First-principles data

* Al$_2$O$_3$, slab cut parallel to the (0001) plane, thickness: approx. 9 Å: PBEsol lattice constant a 4.780 Å, mean distance to the nearest neighbour 1.798 Å, height between the outermost atoms 6.678 Å